Calculated properties

crystal  system  functional  remark  result
MgO(100) surface without adsorbates  one impact of a neutral 35 eV Ar atom, incident along the normal, aimed at a point 0.1 Å from the highest Mg atom, on a line that passes 0.10 Å from Mg at the top and 0.09 Å from O 2.1 Å below the top, slab at 0 K, depths below the host's highest atom, negative above it  r2SCAN molecular dynamics  the total energy wasn't well conserved; one trajectory, not a mean  potential energy gained by the system at time 45.4 fs 19.73 eV; potential energy gained by the system at time 79 fs 18.60 eV; potential energy gained by the system at time 97.8 fs 16.00 eV; potential energy gained by the system at time 113.9 fs 12.37 eV; potential energy gained by the system at time 149 fs 13.00 eV; potential energy gained by the system at time 166.3 fs 13.92 eV
monolayer of WSe2  one impact of a neutral 15 eV Ar atom, incident along the normal, on a line that passes 0.51 Å from Se at the top and 1.48 Å from W 1.7 Å below the top, slab at 0 K, depths below the host's highest atom, negative above it  r2SCAN molecular dynamics  one trajectory, not a mean  potential energy gained by the system at time 56.8 fs 8.34 eV; potential energy gained by the system at time 71.9 fs 4.84 eV; potential energy gained by the system at time 86.4 fs 3.92 eV; potential energy gained by the system at time 100.4 fs 5.27 eV; potential energy gained by the system at time 114.4 fs 6.89 eV; potential energy gained by the system at time 155.1 fs 7.45 eV
fluorinated (-111) facet of m-HfO2 carrying 18.3 F per nm²  one impact of a neutral 25 eV He atom, incident along the normal, aimed at a point 0.1 Å from the highest Hf atom, on a line that passes 0.54 Å from F 1.8 Å above the top and 0.10 Å from Hf at the top, slab at 0 K, depths below the host's highest atom, negative above it  r2SCAN molecular dynamics  one trajectory, not a mean  potential energy gained by the system at time 89.2 fs 4.26 eV
H-covered Si(110) (one H on each first-layer Si) after incorporating 1.6 HF units per nm² of surface  recoil ejection of SiHF2 from the surface, kick along the outward normal to the group SiHF2 as a whole, which has 1 Si-Si bond to the surface and whose Si lies 0.91 Å below the highest atom, 1.25 nm² cell at 0 K, one trajectory after a recoil of 4.869 eV  r2SCAN molecular dynamics  -  potential energy gained by the system at time 14.8 fs 0.65 eV; potential energy gained by the system at time 29.8 fs 1.42 eV; potential energy gained by the system at time 47.8 fs 2.23 eV; potential energy gained by the system at time 70.3 fs 3.11 eV; potential energy gained by the system at time 103.3 fs 4.07 eV
initially clean Al(110) surface with F at a coverage of 2.2 × 10¹⁴ cm⁻²  recoil ejection of F from the surface, kick along the outward normal to the F atom, which has 1 F-Al bond to the surface and is outermost, 0.90 nm² cell at 0 K, one trajectory after a recoil of 7.01 eV  r2SCAN molecular dynamics  -  potential energy gained by the system at time 6.65 fs 1.45 eV; potential energy gained by the system at time 14.4 fs 2.91 eV; potential energy gained by the system at time 21.99 fs 3.74 eV; potential energy gained by the system at time 32.55 fs 4.42 eV; potential energy gained by the system at time 44.51 fs 4.88 eV; potential energy gained by the system at time 55.23 fs 5.16 eV
surface of amorphous InGaZnO4, initially bare, with 0.9 HBr per nm² added  recoil ejection of Br from the surface, kick along the outward normal to the Br atom, which has 2 Br-Zn bonds to the surface and is outermost, 1.16 nm² cell at 0 K, one trajectory after a recoil of 4.507 eV  r2SCAN molecular dynamics  the fragment may still share charge with the slab where its flight was stopped; a learned potential made the glass  potential energy gained by the system at time 16.3 fs 0.60 eV; potential energy gained by the system at time 34.3 fs 1.55 eV; potential energy gained by the system at time 53.8 fs 2.34 eV; potential energy gained by the system at time 77.8 fs 2.97 eV; potential energy gained by the system at time 107.8 fs 3.28 eV
fluorinated anatase TiO2(001), with 4.7 terminal F per nm²  recoil ejection of O from the surface, kick along the outward normal to the O atom, which has 3 O-Ti bonds to the surface and lies 1.90 Å below the highest atom, 1.28 nm² cell at 0 K, one trajectory after a recoil of 13.44 eV  r2SCAN molecular dynamics  -  potential energy gained by the system at time 48.29 fs 10.05 eV; potential energy gained by the system at time 65.35 fs 11.14 eV
amorphous SiO2 with free OH at a surface density of 1.4 groups/nm²  one impact of a neutral 50 eV Ar atom, incident at 55° from the normal, on a line that passes 1.36 Å from O 3.6 Å below the top and 1.60 Å from O 4.2 Å below the top, slab at 0 K, depths below the host's highest atom, negative above it  r2SCAN molecular dynamics  the total energy wasn't well conserved; one trajectory, not a mean; a learned potential made the glass  potential energy gained by the system at time 508.3 fs 12.23 eV
initially bare cubic TaN(100), then modified (added Cl: 1.3 per nm²)  recoil ejection of Cl from the surface, kick along the outward normal to the Cl atom, which has 1 Cl-Ta bond to the surface and is outermost, 0.77 nm² cell at 0 K, one trajectory after a recoil of 4.672 eV  r2SCAN molecular dynamics  the fragment may still share charge with the slab where its flight was stopped  potential energy gained by the system at time 10.37 fs 0.70 eV; potential energy gained by the system at time 22.63 fs 1.65 eV; potential energy gained by the system at time 36.84 fs 2.41 eV; potential energy gained by the system at time 50.3 fs 2.84 eV; potential energy gained by the system at time 67.14 fs 3.09 eV
initially bare TiN(100), with N replaced by O at 8.4 per nm²  recoil ejection of TiO3 from the surface, kick along the outward normal to the group TiO3 as a whole with ligands that it shared with its neighbours, which has 2 Ti-N and 12 O-Ti bonds to the surface and whose Ti lies 0.36 Å below the highest atom, 0.71 nm² cell at 0 K, one trajectory after a recoil of 23.21 eV  r2SCAN molecular dynamics  -  potential energy gained by the system at time 80.59 fs 17.47 eV; potential energy gained by the system at time 104.56 fs 15.92 eV; potential energy gained by the system at time 167.63 fs 16.64 eV; potential energy gained by the system at time 170.15 fs 16.64 eV; potential energy gained by the system at time 199.08 fs 15.88 eV
rearranged form of amorphous Al2O3 with F  one impact of a neutral 25 eV H atom, incident along the normal, on a line that passes 1.32 Å from F 0.7 Å above the top and 1.45 Å from Al 0.5 Å below the top, slab at 0 K, depths below the host's highest atom, negative above it  r2SCAN molecular dynamics  one trajectory, not a mean; a learned potential made the glass  potential energy gained by the system at time 61.4 fs 1.55 eV
β-Si3N4(0001) with 6.0 NH2 and 6.0 NH per nm², then modified (NH2 replaced by Br: 0.7 per nm²)  recoil ejection of Br from the surface, kick along the outward normal to the Br atom, which has 1 Br-Si bond to the surface and lies 0.28 Å below the highest atom, 1.50 nm² cell at 0 K, one trajectory after a recoil of 6.064 eV  r2SCAN molecular dynamics  -  potential energy gained by the system at time 14.8 fs 0.67 eV; potential energy gained by the system at time 28.3 fs 1.45 eV; potential energy gained by the system at time 44.8 fs 2.14 eV; potential energy gained by the system at time 61.3 fs 2.53 eV; potential energy gained by the system at time 79.3 fs 2.82 eV